Computed values

LAK on r2SCAN geometries predicts that a Ga atom (bonded to 4 O at 1.81 to 1.92 Å) in low-density amorphous InGaZnO4 (4.75 g/cm³) (melt-quench model no. 1, without defects) (remark: such values missed their lab check; a learned potential made the glass; the sign means little, as η is near 1) has a ⁷¹Ga quadrupolar coupling constant C_Q of 17.3 MHz.